HSEsol+SOC run on half-Heusler ZrNiGe(110) surface (F-43m, No. 216), 4.1 Å slab (remark: doubtful: it includes the strain energy of another functional's geometry) finished: surface formation energy = 2.2 J m⁻²
HSE12s run on monoclinic Co₂Pt₂Ni₃(100) surface (C2/m, No. 12), 12.0 Å slab (remark: doubtful: it includes the strain energy of another functional's geometry) finished: surface formation energy = 1.5 J m⁻²
MACE-MPA-0 (machine-learned potential) run on EuRhSi3 (I4mm), (100) surface, 6.2 Å film finished: surface formation energy = 1.0 J m⁻²
r2SCAN run on LiMgInO3 (Imm2), (010) surface, 8.6 Å film finished: surface formation energy = 1.0 J m⁻²
HSEsol run on monoclinic SrCF(010) surface (C2/m, No. 12), 8.1 Å slab (remark: doubtful: it includes the strain energy of another functional's geometry) finished: surface formation energy = 0.7 J m⁻²
PBEsol+D3 run on rhombohedral CdAlAsSe(11-20) surface (R3m, No. 160), 6.2 Å slab (remark: doubtful: it includes the strain energy of another functional's geometry) finished: surface formation energy = 0.8 J m⁻²
BEEF-vdW run on rhombohedral Mg₃N₂(11-20) surface (R-3c, No. 167), 8.1 Å slab (remark: doubtful: it includes the strain energy of another functional's geometry) finished: surface formation energy = 1.6 J m⁻²
BEEF-vdW run on Mg7Sn (I4/mmm), (100) surface, 6.7 Å film (remark: doubtful: it includes the strain energy of another functional's geometry) finished: surface formation energy = 0.8 J m⁻²
PBEsol run on monoclinic Ti₆N₅(110) surface (C2/m, No. 12), 12.8 Å slab finished: surface formation energy = 2.7 J m⁻²
HSEsol run on tetragonal Hf₄VGa₃(100) surface (I4/mcm, No. 140), 10.4 Å slab (remark: doubtful: it includes the strain energy of another functional's geometry) finished: surface formation energy = 2.2 J m⁻²
LDA run on triclinic KCl₃(001) surface (P-1, No. 2), 7.6 Å slab (remark: doubtful: it includes the strain energy of another functional's geometry) finished: surface formation energy = 0.1 J m⁻²
PET-OMat-S (machine-learned potential) run on Zr2Ni2In (Cmmm), (110) surface, 11.3 Å film finished: surface formation energy = 1.7 J m⁻²
HSE06 run on Y4SeS2 (R-3m), (11-20) surface, 7.7 Å film (remark: doubtful: it includes the strain energy of another functional's geometry) finished: surface formation energy = 1.1 J m⁻²
r²SCAN+rVV10 run on hexagonal ScTi₂Zn₆(10-10) surface (P6/mmm, No. 191), 19.1 Å slab finished: surface formation energy = 2.0 J m⁻²
HSE06 run on MgAuAg3 (Cmcm), (001) surface, 8.1 Å film (remark: doubtful: it includes the strain energy of another functional's geometry) finished: surface formation energy = 1.0 J m⁻²
HSE06 run on trigonal LaAu₂ZnGa₂(11-20) surface (P-3m1, No. 164), 6.6 Å slab (remark: doubtful: it includes the strain energy of another functional's geometry) finished: surface formation energy = 1.0 J m⁻²
PBEsol run on Ga4AlP3Sb2 (Cm), (010) surface, 6.1 Å film finished: surface formation energy = 0.7 J m⁻²
HSE06 run on β-Po(10-10) surface, 6.9 Å slab (remark: doubtful: it includes the strain energy of another functional's geometry) finished: surface formation energy = 0.2 J m⁻²
r2SCAN run on tetragonal Hf₅N₄(100) surface (I4/m, No. 87), 10.6 Å slab finished: surface formation energy = 2.3 J m⁻²
MS1 run on rhombohedral Sc₄Pd₂AuGa(10-10) surface (R-3m, No. 166), 6.7 Å slab (remark: doubtful: it includes the strain energy of another functional's geometry) finished: surface formation energy = 1.5 J m⁻²
PET-OMat-S (machine-learned potential) run on orthorhombic Mo₃Ag(010) surface (Cmmm, No. 65), 6.5 Å slab finished: surface formation energy = 2.1 J m⁻²
r2SCAN run on tetragonal TiW₂Mn(100) surface (P4/nmm, No. 129), 8.6 Å slab (remark: doubtful: a missing or small moment may come from starting with too little spin, or none) finished: surface formation energy = 3.1 J m⁻²
HSEsol run on chalcopyrite-ordered In₀.₅Ga₀.₅As(110) surface, 10.4 Å slab (remark: doubtful: it includes the strain energy of another functional's geometry) finished: surface formation energy = 0.7 J m⁻²
PET-OMAD-S (machine-learned potential) run on hexagonal Y₃IrPd₂Al₃(10-10) surface (P-62m, No. 189), 12.1 Å slab finished: surface formation energy = 1.3 J m⁻²
HSE06 run on tetragonal TaWGe₂Si₂(110) surface (P4/mmm, No. 123), 9.3 Å slab (remark: doubtful: it includes the strain energy of another functional's geometry) finished: surface formation energy = 2.2 J m⁻²
r2SCAN run on tetragonal Rh₅Cu(110) surface (P4/mmm, No. 123), 7.6 Å slab finished: surface formation energy = 2.5 J m⁻²
mBEEF run on CdAs2 (Pna21), (100) surface, 10.3 Å film (remark: doubtful: it includes the strain energy of another functional's geometry) finished: surface formation energy = 0.3 J m⁻²
MACE-MPA-0 (machine-learned potential) run on NbRu2RhAl2 (P4mm), (110) surface, 6.5 Å film finished: surface formation energy = 2.0 J m⁻²
PET-OMat-S (machine-learned potential) run on orthorhombic YNiIn₂(001) surface (Cmcm, No. 63), 7.3 Å slab finished: surface formation energy = 1.1 J m⁻²
HSE12 run on orthorhombic Ag₃PSe₄(100) surface (Pmn2₁, No. 31), 7.8 Å slab (remark: doubtful: it includes the strain energy of another functional's geometry) finished: surface formation energy = 0.2 J m⁻²
r²SCAN+D3(BJ)+SOC run on trigonal Ga₄NP₂As(11-20) surface (P3m1, No. 156), 3.7 Å slab (remark: doubtful: it includes the strain energy of another functional's geometry) finished: surface formation energy = 0.5 J m⁻²
LDA run on tetragonal Sr₄Mg₃(101) surface (I4/mmm, No. 139), 8.1 Å slab finished: surface formation energy = 0.6 J m⁻²